DFT results

r2SCAN+rVV10 gives a (10-11)-oriented hexagonal ZnTe surface (space group P6422) a surface energy γ of 0.5 J/m2. Measurements on ZnTe (F-43m) find a surface energy of 0.56 J/m² ((110) face, fracture energy, fracture experiments).